Computed values

The reaction OctPO3H2 → C8H18O3P* + H* (by O-H scission; OctPO3H2 = octylphosphonic acid) on amorphous Al2O3 surface with an OH density of 7.2 nm⁻² (2.22 nm² surface unit cell) was studied in r2SCAN+rVV10 (remark: this method missed its lab check on barriers; one patch of a glass that a learned potential made; other bonds change too; the slab has a lower form), where its transition-state energy (relative to the separated reactants) equals -2.25 eV. Within optB88-vdW//r2SCAN+rVV10, the reaction Mo(CO)6 → Mo(CO)5* + CO at a full inhibitor layer of acetic acid (bound by AcOH + OH* → C2H3O2* + H2O; 3.4 per nm²), less one molecule per cell, on amorphous SiO2 surface with an OH density of 4.1 nm⁻² (1.45 nm² surface unit cell) (remark: not checked against measurements; one patch of a glass that a learned potential made; the slab has a lower form) is found to have a transition-state energy (relative to the separated reactants) of 0.51 eV, an activation barrier (from the adsorbed state) of 1.28 eV, a shift of the transition-state energy by the inhibitor (inhibited less uninhibited surface, each at its best site) of 0.36 eV, a reaction energy (from the separated reactants to the adsorbed products) of 0.22 eV and a reaction energy (from the separated reactants to the separated products) of 0.47 eV. The reaction [C2H5O]* + Ru(PhEt)(Et-chd) → [C2H5O]Ru(PhEt)* + Et-chd (Ru(PhEt)(Et-chd) = (1-ethyl-1,4-cyclohexadiene)(ethylbenzene)ruthenium) at a full inhibitor layer of ethanol (bound by EtOH → C2H5O* + ½ H2; 5.7 per nm²) on bare (0001) face of ruthenium (1.57 nm² surface unit cell) was studied in rev-vdW-DF2//r2SCAN+rVV10 (remark: not checked against measurements; from a constrained structure, not a true saddle; the products lie above the transition state), where its transition-state energy (relative to the separated reactants) equals 1.83 eV. Within rev-vdW-DF2//r2SCAN+rVV10, the reaction [C2H6N]* + Hf(OiPr)4 → OiPr* + [C2H6N]Hf(OiPr)3 (Hf(OiPr)4 = tetraisopropoxohafnium) at a full inhibitor layer of bis(dimethylamino)dimethylsilane (bound by SiMe2(NMe2)2 → SiC4H12N* + C2H6N*; 1.3 per nm²) on bare (110) face of tungsten (1.48 nm² surface unit cell) (remark: not checked against measurements; from a constrained structure, not a true saddle) is found to have a transition-state energy (relative to the separated reactants) of 1.41 eV and an activation barrier (from the adsorbed state) of 2.23 eV. Within rev-vdW-DF2//r2SCAN+rVV10, the reaction N-H* + Ta(NtBu)(NMe2)3 → N-Ta(NHtBu)(NMe2)3* (Ta(NtBu)(NMe2)3 = (tert-butylimido)tris(dimethylamido)tantalum) on amorphous Si3N4 with 4.3 NH2 and 4.3 NH per nm² (1.16 nm² cell) (remark: r2SCAN+rVV10 missed its lab check on barriers; its edge-sharing tetrahedra may be unusually reactive; one patch of a glass that a learned potential made; the slab has a lower form) is found to have a transition-state energy (relative to the separated reactants) of -0.29 eV. Within optB88-vdW//r2SCAN+rVV10, the reaction [C2F3O2]* + MoO2Cl2 → Cl* + [C2F3O2]MoO2Cl* at a full inhibitor layer of CF3COOH (bound by CF3COOH → C2O2F3* + ½ H2; 5.6 per nm²), less one molecule per cell, on bare TiN(100) slab (1.78 nm² surface unit cell) (remark: not checked against measurements; an unconfirmed saddle) is found to have a transition-state energy (relative to the separated reactants) of 1.32 eV and an activation barrier (from the adsorbed state) of 3.04 eV. The reaction [C5HF6O2]* + Hf(NMe2)4 → NMe2* + [C5HF6O2]Hf(NMe2)3* (Hf(NMe2)4 = tetrakis(dimethylamido)hafnium) at a full inhibitor layer of hexafluoroacetylacetone (enol) (bound by Hhfac + OH* → C5HO2F6* + H2O; 2.5 per nm²) on amorphous HfO2 surface with an OH density of 6.7 nm⁻² (1.19 nm² surface unit cell) was studied in rev-vdW-DF2//r2SCAN+rVV10 (remark: not checked against measurements; from a constrained structure, not a true saddle; one patch of a glass that a learned potential made), where its transition-state energy (relative to the separated reactants) equals 3.13 eV and its activation barrier (from the adsorbed state) equals 3.68 eV.